DFT results

1. monoclinic CuIn₅Te₈ in C2: r2SCAN+rVV10 total magnetic moment per atom 0.0 μ_B/atom
2. orthorhombic YRhGa₃Ge in Cmcm, spin-orbit: if heavy: r2SCAN electrical resistivity due to phonon scattering at 300 K in the direction of highest conductivity (r²SCAN plus any spin-orbit coupling correction) 19.07 micro-ohm cm, resistivity along the most resistive direction divided by that along the least resistive (r²SCAN, any spin-orbit correction included) 1.96, ρph(77 K) from Ziman's formula (r2SCAN, with any SOC correction) 5.25 micro-ohm cm, phonon-limited TCR at 300 K (r2SCAN, including any SOC correction) 0.350 % per K, r2SCAN Drude scattering time τ of electrons at 300 K, including any SOC correction 9.1 fs, intraband plasma energy at the r2SCAN level 4.41 eV
3. Rb2InTe2 in P21/c: a fit to the RPA's screening (on r2SCAN's bands) range-separation parameter μ 1.06 Å⁻¹
4. rhombohedral CdZnSeS in R3m: AMSET without the carriers' screening of phonons (r2SCAN's bands fitted to HSE06's, with spin-orbit coupling) μe (AMSET, 900 K) 60 cm²/(V s), (S²σ)_max (n-type, T = 900 K, AMSET) 4.4 μW/(cm K²), Seebeck coefficient calculated with AMSET at 900 K and an electron concentration of 10¹⁹ cm⁻³ -215 μV K⁻¹, maximum n-type thermoelectric figure of merit at 900 K for an assumed κL 0.31, second-best-axis μn at 900 K computed with AMSET 61 cm²/(V s), Fröhlich scattering rate for electrons in the pristine material at 900 K 152.1 per ps
5. tetragonal Ca₂YIr₄Ge₄ in I4̄2m: r2SCAN V/N 20 Å³ per atom
6. Sn3Te2Se in P-3m1, (10-13) surface: r2SCAN+rVV10 (remark: perhaps lowered by a distortion) surface energy per unit area 0.3 J/m^2
7. RhSbAs in P21/c: r2SCAN+rVV10 shear modulus 83 GPa, modulus of elasticity in tension 206 GPa
8. Tm₃Sc₂Al₃O₁₂ garnet: r2SCAN (remark: 4f levels left out) computed bandgap 5.3 eV